DFT results

Crystal, Symmetry, Case, Functional, Result, experiment
niobium diselenide, "P6₃/mmc, No. 194", external pressure of 2 GPa, PBE+D3(BJ), a-axis lattice constant 3.396 Å; c lattice constant 11.94 Å; density 6.984 g/cc; average nearest-neighbour interatomic distance 2.583 Å; smallest first-neighbour distance of selenium 2.583 Å; longest Se bond length in the first coordination shell 2.583 Å, "NbSe2 (2H, P63/mmc) at ambient pressure: a = 3.446, c = 12.55 Å; NbSe2 (P63/mmc) at ambient pressure: density = 6480 kg/m³"
Na₂PF, "P3, No. 143", -, GGA-PBEsol, atomic volume 18.6 Å³/atom, -